Calculated properties

Pb2ZrTiO6 (R3m, no. 160), C atom occupying an O lattice site, 9b site bonded to 1 Zr, 1 Ti and 1 Pb, average bond length 2.19 Å, at the growth limit most favourable to its formation, element-referenced chemical potentials -0.09 eV (C) and -2.49 eV (O) by r2SCAN with HSE06 band edges (remark: an unsure finite-size correction; not checked against measurements) → formation energy in the +6 charge state with the Fermi level at the valence band maximum -8.76 eV, ΔHf (EF = E_VBM + Eg/2) 2.88 eV
paratellurite (TeO2), Cu interstitial defect, with Δμ_Cu = 0 eV relative to the elemental phase by r2SCAN with HSE06 band edges (remark: a lower state may be missing; not checked against measurements) → formation energy in the +3 charge state with the Fermi level at the valence band maximum -2.65 eV, formation energy in the +2 charge state with the Fermi level at the valence band maximum -2.37 eV, formation energy in the +1 charge state with the Fermi level at the valence band maximum -0.84 eV, formation energy in the 0 charge state with the Fermi level at the valence band maximum 2.61 eV, formation energy in the -1 charge state with the Fermi level at the valence band maximum 4.99 eV, ΔHf (EF = E_VBM + Eg/2) 1.24 eV
fluorite CaF2, Mg interstitial defect, chemical potentials referenced to the elemental phases by HSE06 (remark: a lower state may be missing; the guest may have taken a host atom's site; not checked against measurements) → formation energy in the 0 charge state with the Fermi level at the valence band maximum 5.85 eV
AlSb (F-43m), Ge on Sb's site, in the growth that favours it most, with chemical potentials relative to the elements of 0 eV for Ge and -0.48 eV for Sb by r2SCAN+rVV10 with HSE06 band edges + a hydrogenic model with r2SCAN's band mass (remark: not checked against measurements) → formation energy in the 0 charge state with the Fermi level at the valence band maximum 0.92 eV
t-HfO2, In atom occupying a Hf lattice site, optimal growth conditions for doping, In at -2.98 eV and Hf at -9.07 eV on a chemical-potential scale where the pure elements are 0 by r2SCAN with HSE06 band edges (remark: not checked against measurements) → formation energy in the -1 charge state with the Fermi level at the valence band maximum 2.98 eV, formation energy in the -2 charge state with the Fermi level at the valence band maximum 8.59 eV, formation energy in the -3 charge state with the Fermi level at the valence band maximum 13.58 eV, ΔHf (EF = E_VBM + Eg/2) -0.21 eV
ordered In0.75Al0.25As (P-43m, no. 215), Si interstitial defect, chemically ordered alloy, elemental reservoirs (Δμi = 0 for all species) by HSE06 (remark: a lower state may be missing; the guest may have taken a host atom's site; not checked against measurements) → formation energy in the +4 charge state with the Fermi level at the valence band maximum 1.26 eV
β-Si3N4, In atom occupying a Si lattice site, optimal growth conditions for doping, In at 0 eV and Si at -1.6 eV on a chemical-potential scale where the pure elements are 0 by r2SCAN with HSE06 band edges + a polaron self-interaction correction (remark: not converged with the cell's size; not checked against measurements) → formation energy in the 0 charge state with the Fermi level at the valence band maximum 4.23 eV
wurtzite BeO (P63mc), Zr on Be's site, in the growth that favours it most, with chemical potentials relative to the elements of -0.15 eV for Zr and -0.28 eV for Be by r2SCAN with HSE06 band edges (remark: not converged with the cell's size; an unsure finite-size correction; not checked against measurements) → formation energy in the +2 charge state with the Fermi level at the valence band maximum -4.41 eV, formation energy in the -4 charge state with the Fermi level at the valence band maximum 41.76 eV, ΔHf (EF = E_VBM + Eg/2) 5.16 eV
GaSb, C atom occupying a Ga lattice site, optimal growth conditions for doping, C at 0 eV and Ga at -0.42 eV on a chemical-potential scale where the pure elements are 0 by r2SCAN+rVV10 with HSE06 band edges (remark: an unsure finite-size correction; not checked against measurements) → formation energy in the -1 charge state with the Fermi level at the valence band maximum 4.81 eV
monoclinic ZrO2 (P21/c, no. 14), Pd atom occupying a Zr lattice site, chemical potentials referenced to the elemental phases by HSE06 (remark: a hybrid suits this metal reservoir poorly; not checked against measurements) → formation energy in the -4 charge state with the Fermi level at the valence band maximum 24.90 eV
zinc-blende CdS (F-43m), Sn on S's site, in the growth that favours it most, with chemical potentials relative to the elements of 0 eV for Sn and -1.61 eV for S by r2SCAN with HSE06 band edges (remark: the defect may not keep this charge in a larger cell; not checked against measurements) → formation energy in the -2 charge state with the Fermi level at the valence band maximum 7.10 eV
ordered InAs0.25P0.75 (P-43m, no. 215), Ta interstitial defect, ordered phase of the alloy, optimal growth conditions for incorporation, Ta chemical potential -1.38 eV relative to its elemental reference by r2SCAN+rVV10 with HSE06 band edges + a hydrogenic model with r2SCAN's band mass (remark: a lower state may be missing; not checked against measurements) → formation energy in the 0 charge state with the Fermi level at the valence band maximum 5.70 eV
ZnInGaO4 (R3m, no. 160), As interstitial defect, at the chemical-potential limit giving the lowest formation energy, Δμ(As) = 0 eV (elemental reference) by r2SCAN with HSE06 band edges (remark: a lower state may be missing; not converged with the cell's size; an unsure finite-size correction; not checked against measurements) → formation energy in the +4 charge state with the Fermi level at the valence band maximum -3.39 eV
1T-HfS2 (P-3m1), interstitial Na, in the growth that favours it most, with chemical potentials relative to the elements of -1.61 eV for Na by r2SCAN+rVV10 with HSE06 band edges + a hydrogenic model with r2SCAN's band mass (remark: a lower state may be missing; not checked against measurements) → formation energy in the 0 charge state with the Fermi level at the valence band maximum 0.50 eV
rutile TiO2 (P42/mnm, no. 136), B atom occupying an O lattice site, chemical potentials referenced to the elemental phases by HSE06 (remark: not checked against measurements) → formation energy in the +4 charge state with the Fermi level at the valence band maximum -8.72 eV
3C-SiC, As interstitial defect, at the chemical-potential limit giving the lowest formation energy, Δμ(As) = 0 eV (elemental reference) by r2SCAN with HSE06 band edges (remark: a lower state may be missing; an unsure finite-size correction; not checked against measurements) → formation energy in the +3 charge state with the Fermi level at the valence band maximum 5.62 eV